Computed values

vacant oxygen site near the boundary between (001)-oriented SnO and its amorphous Al₂O₃ overlayer, within a-Al₂O₃, 1.5 Å beyond interface 2, first shell of 3 Al
functional: r²SCAN+rVV10
remark: one site in one model; one charge is only metastable; the same calculation in HSE06 missed its lab check
transition level above valence band of SnO (+1/0): -0.53 eV